DFT results

Co₄IrSi₁₀ (C2/m) by DFT-LDA -> density of states within about 0.4 eV of the Fermi energy 0.367 states/eV per atom
BaSr₂Nb₃O₉ (P4/mmm), -2.25% biaxial strain in the (001) plane by DFT (PBE) (remark: doubtful) -> density of states within about 0.4 eV of the Fermi energy 0.229 states/eV per atom
PdMnSbBi (P3m1), +1.5% biaxial strain in the (0001) plane, other dimensions held by DFT (PBEsol) -> density of states within about 0.4 eV of the Fermi energy 0.621 states/eV per atom, max. atomic spin moment m_s 3.488 μB, strain energy 4.404 meV/atom, ⟨σ_∥⟩ (tension positive) 2.271 GPa
Hf2SSe2Te (Cm), -1.2% uniaxial strain along [001] by DFT-LDA -> density of states within about 0.4 eV of the Fermi energy 0.162 states/eV per atom
Mg14SnSb (Amm2), -2.4% biaxial strain in the (001) plane, other dimensions held by DFT-LDA -> density of states within about 0.4 eV of the Fermi energy 0.410 states/eV per atom
TaMoS4 (P-3m1) by r²SCAN+D3(BJ) (remark: doubtful) -> density of states within about 0.4 eV of the Fermi energy 0.306 states/eV per atom
Ruddlesden-Popper Sr₃Fe₂O₆, +2.4% biaxial strain in the (110) plane, other dimensions held by DFT (PBE) (remark: doubtful) -> density of states within about 0.4 eV of the Fermi energy 0.320 states/eV per atom, spin polarization near E_F -58.92 %
niobium subcarbide (Nb₂C) (Fd-3m) by DFT (PBE) -> density of states within about 0.4 eV of the Fermi energy 0.713 states/eV per atom
CuAl₂Se₄ (Fd-3m), on the lattice of CuCr2Se4 by DFT (PBEsol) (remark: doubtful) -> density of states within about 0.4 eV of the Fermi energy 0.444 states/eV per atom
LuSbAs (C2), +3% uniaxial strain along [010], other dimensions held by DFT (PBEsol) -> density of states within about 0.4 eV of the Fermi energy 0.307 states/eV per atom, strain energy 9.161 meV/atom, σ_uniaxial (tensile > 0) 4.218 GPa
HfZr2TiSi8 (Cm), +6.75% shear strain between [001] and [010] by DFT (PBE) -> density of states within about 0.4 eV of the Fermi energy 0.277 states/eV per atom, strain energy 25.15 meV/atom, shear stress τ 7.358 GPa
ScOs2 (P63/mmc), +0.5% uniaxial strain along [1-100] by r2SCAN meta-GGA -> density of states within about 0.4 eV of the Fermi energy 0.846 states/eV per atom